{"formula": "orthorhombic WMoSe4", "sg": "Pmma", "xc": "rev-vdW-DF2", "hole effective mass (harmonic mean over directions) [m0]": 0.977}
{"formula": "monoclinic Ga4TeSe3", "sg": "Cm", "xc": "PBE+D3(BJ)", "hole effective mass (harmonic mean over directions) [m0]": 0.182}
{"formula": "trigonal SiSSe", "sg": "P3m1", "xc": "r2SCAN+rVV10", "hole effective mass (harmonic mean over directions) [m0]": 0.542}
{"formula": "orthorhombic Be2ZnF6", "sg": "C222", "xc": "DFT-PBEsol", "hole effective mass (harmonic mean over directions) [m0]": 3.668}
{"formula": "monoclinic HfSn2S5Se", "sg": "Cm", "case": "two-dimensional structure, 2 ML", "xc": "rev-vdW-DF2", "hole effective mass (harmonic mean over directions) [m0]": 0.385}
{"formula": "rhombohedral CdMgAl3GaO8", "sg": "R3m", "xc": "DFT-PBEsol", "remark": "doubtful", "hole effective mass (harmonic mean over directions) [m0]": 1.211}
{"formula": "rhombohedral AlScO3", "sg": "R32", "xc": "SCAN", "remark": "doubtful", "hole effective mass (harmonic mean over directions) [m0]": 1.742}
{"formula": "HfSSe", "sg": "P2/m", "case": "sheet, 1 layer", "xc": "rev-vdW-DF2", "hole effective mass (harmonic mean over directions) [m0]": 0.181}
{"formula": "tetragonal SrCaAu4O8", "sg": "I-4", "xc": "WC", "remark": "doubtful", "hole effective mass (harmonic mean over directions) [m0]": 3.574}
{"formula": "Sn8SSe5Te2", "sg": "Pm", "xc": "optB88-vdW", "hole effective mass (harmonic mean over directions) [m0]": 0.391}
{"formula": "cubic Be4TeSe3", "sg": "P-43m", "xc": "GLLB-SC", "hole effective mass (harmonic mean over directions) [m0]": 0.355}
{"formula": "orthorhombic MgCl2", "sg": "Pna2_1", "xc": "DFT-PBEsol", "remark": "doubtful", "hole effective mass (harmonic mean over directions) [m0]": 4.348}
{"formula": "rhombohedral SrCa2Ga3Ge3H3", "sg": "R3", "xc": "DFT-PBEsol", "hole effective mass (harmonic mean over directions) [m0]": 0.211, "Voigt–Reuss–Hill shear modulus [GPa]": 42.66, "VRH-averaged elastic modulus E [GPa]": 101.6, "max. Γ phonon freq. (computed cell) [1/cm]": 1175, "CaGaGeH–SrGaGeH mixing energy (P3m1 endmembers as reference) [meV per atom]": 1.606, "Poisson's ratio (Hill)": 0.191}
{"formula": "Cs2AgBiI4Br2", "sg": "I4/mmm", "xc": "DFT-PBE", "hole effective mass (harmonic mean over directions) [m0]": 0.311}
{"formula": "monoclinic Sn3S2Se4", "sg": "C2/m", "xc": "PBE+D3(BJ)", "hole effective mass (harmonic mean over directions) [m0]": 0.607}
{"formula": "tetragonal LaScTa2O8", "sg": "I-4", "xc": "DFT-PBEsol", "hole effective mass (harmonic mean over directions) [m0]": 1.730}
{"formula": "SnGeSSe3", "sg": "Pm", "case": "sheet, 1 layer", "xc": "rev-vdW-DF2", "remark": "doubtful: the gap is so narrow that the bands may be inverted", "hole effective mass (harmonic mean over directions) [m0]": 0.375}
{"formula": "WMoTe2Se2", "sg": "Pm", "xc": "DFT (LDA)", "hole effective mass (harmonic mean over directions) [m0]": 1.351}
{"formula": "orthorhombic Y3TlZnAs2P2", "sg": "Cmm2", "xc": "GLLB-SC", "remark": "doubtful", "hole effective mass (harmonic mean over directions) [m0]": 0.785}
{"formula": "rhombohedral Tl2O", "sg": "R-3m", "xc": "PBE+D3(BJ)", "hole effective mass (harmonic mean over directions) [m0]": 0.146}
{"formula": "Al5P3As2", "sg": "R3m", "xc": "DFT-PBE", "hole effective mass (harmonic mean over directions) [m0]": 0.353}
{"formula": "monoclinic Ge3Sn3N8", "sg": "C2", "xc": "DFT-r2SCAN", "hole effective mass (harmonic mean over directions) [m0]": 1.527}
{"formula": "orthorhombic WMoO6", "sg": "Pmn2_1", "case": "two-dimensional structure, 2 ML", "xc": "rVV10", "hole effective mass (harmonic mean over directions) [m0]": 1.222}
{"formula": "monoclinic Al3GaPAs2Sb", "sg": "Cm", "xc": "rev-vdW-DF2", "hole effective mass (harmonic mean over directions) [m0]": 0.192}
{"formula": "monoclinic Cd4ZnSe3S2", "sg": "Cm", "xc": "PW91", "hole effective mass (harmonic mean over directions) [m0]": 0.222, "Cd4ZnS5–Cd4ZnSe5 mixing energy (Cm endmembers as reference) [meV per atom]": 7.669}
{"formula": "orthorhombic Pb4SSe2Te", "sg": "Pmmm", "xc": "LAK", "hole effective mass (harmonic mean over directions) [m0]": 0.157}
{"formula": "monoclinic Bi4Sb2Te9", "sg": "Cm", "xc": "r2SCAN+D4", "hole effective mass (harmonic mean over directions) [m0]": 0.051}
{"formula": "orthorhombic WMoSSe3", "sg": "Pmn2_1", "case": "two-dimensional structure, 4 ML", "xc": "DFT (LDA)", "hole effective mass (harmonic mean over directions) [m0]": 1.031}
{"formula": "rhombohedral Mg2SnSiO6", "sg": "R3", "xc": "DFT-r2SCAN", "remark": "doubtful", "hole effective mass (harmonic mean over directions) [m0]": 2.109}
{"formula": "rhombohedral BiI3", "sg": "R-3", "xc": "PBE+D3(BJ)", "remark": "doubtful", "hole effective mass (harmonic mean over directions) [m0]": 1.317}
{"formula": "monoclinic InAl3As4", "sg": "Cc", "xc": "DFT-r2SCAN", "hole effective mass (harmonic mean over directions) [m0]": 0.258}
{"formula": "monoclinic V2MoO8", "sg": "P2", "xc": "DFT (LDA)", "hole effective mass (harmonic mean over directions) [m0]": 1.849}